| formula | space group | theory | total magnetic moment per atom [μB per atom] |
|---|---|---|---|
| Al1 Fe1 | Pm$\bar{3}$m | PBE+rVV10L | 0.35 |